DFT results

PET-OMat-S (machine-learned potential) run on rhombohedral GaTlSeTe (space group R3m, rhombohedral) (remark: doubtful: it includes the strain energy of another functional's geometry) finished: enthalpy of formation = -0.24 eV atom⁻¹
PET-OMat-S (machine-learned potential) run on trigonal Hg4Cd2Se3Te3 (space group P3m1, trigonal) finished: enthalpy of formation = -0.28 eV atom⁻¹
PBEsol run on tetragonal Sn3NiBa (space group I4mm, tetragonal) finished: enthalpy of formation = -0.55 eV atom⁻¹
PBEsol run on orthorhombic Pd3CoHf2Ge3 (space group Amm2, orthorhombic) finished: enthalpy of formation = -0.60 eV atom⁻¹
PET-OMat-S (machine-learned potential) run on hexagonal MoNbN2 (space group P-6m2, hexagonal) finished: enthalpy of formation = -0.76 eV atom⁻¹
r2SCAN run on Pb2CdSnSe4 (space group R3m) finished: enthalpy of formation = -0.59 eV atom⁻¹
r2SCAN run on orthorhombic Ta3VB4 (space group Pmm2, orthorhombic) finished: enthalpy of formation = -0.85 eV atom⁻¹
PBEsol run on monoclinic Zr3HfCa4S12 (space group Pm, monoclinic) finished: enthalpy of formation = -1.81 eV atom⁻¹
rVV10 run on tetragonal Sb3S2 (space group I4/mmm, tetragonal) finished: enthalpy of formation = 0.08 eV atom⁻¹
MACE-MPA-0 (machine-learned potential) run on Mn5P3 (space group I4/mcm) finished: enthalpy of formation = -0.45 eV atom⁻¹
r2SCAN run on monoclinic NbBi2LiSe6 (space group C2/m, monoclinic) (remark: doubtful: it includes the strain energy of another functional's geometry) finished: enthalpy of formation = -0.57 eV atom⁻¹
MS2 run on Li2InICl2 (space group I-42m) (remark: doubtful: it includes the strain energy of another functional's geometry) finished: enthalpy of formation = -1.36 eV atom⁻¹
PET-MAD-S 1.6 (machine-learned potential) run on rhombohedral Al3BP4 (space group R3m, rhombohedral) finished: enthalpy of formation = -0.47 eV atom⁻¹
HSE06 run on cubic PbCd3S4 (space group Pm-3m, cubic) finished: enthalpy of formation = -0.53 eV atom⁻¹
r2SCAN run on tetragonal CaBeTe2 (space group I-42d, tetragonal) finished: enthalpy of formation = -1.00 eV atom⁻¹
PBEsol run on ZrW3CrN5 (space group R3m) (remark: doubtful: the cell's symmetry or starting geometry may have kept it from a lower structure) finished: enthalpy of formation = -0.50 eV atom⁻¹
r2SCAN run on tetragonal CdIn2Zr5 (space group I4/mmm, tetragonal) finished: enthalpy of formation = -0.25 eV atom⁻¹
PET-OMat-S (machine-learned potential) run on ScAl6BN8 (space group P3m1) finished: enthalpy of formation = -1.28 eV atom⁻¹
PBEsol run on orthorhombic Ta3YO9 (space group Pnma, orthorhombic) finished: enthalpy of formation = -3.10 eV atom⁻¹
rev-vdW-DF2 run on WVTe4 (space group Cm) (remark: doubtful: it includes the strain energy of another functional's geometry) finished: enthalpy of formation = -0.19 eV atom⁻¹
HSE06 run on tetragonal Ir2Nb5Ti (space group P-4m2, tetragonal) (remark: doubtful: it includes the strain energy of another functional's geometry) finished: enthalpy of formation = -0.61 eV atom⁻¹
vdW-DF-C09 run on monoclinic ordered PtS1.25Te0.75 (space group Pm, monoclinic) (remark: doubtful: it includes the strain energy of another functional's geometry) finished: enthalpy of formation = -0.38 eV atom⁻¹
rev-vdW-DF2 run on NbSn4S8Se2 (space group P3m1) finished: enthalpy of formation = -0.57 eV atom⁻¹
r2SCAN-L run on Ca4Pd2Au (space group R-3m) (remark: doubtful: it includes the strain energy of another functional's geometry) finished: enthalpy of formation = -0.62 eV atom⁻¹